WNb<sub>2</sub>B<sub>6</sub> (#166), on the lattice of Mo2WB6 by HSE06 -> lowest optical phonon at the zone centre (negative if imaginary) 108.0 cm⁻¹
R-Nb2O5 (C2/m), -1% uniaxial strain along [001] by HISS -> lowest optical phonon at the zone centre (negative if imaginary) 128.8 cm⁻¹